Calculations on monoclinic MgPb4SnSe6 (No. 10) with DFT-PBEsol (remark: doubtful: it includes the strain energy of another functional's geometry) yield a formation enthalpy of -0.61 eV per atom.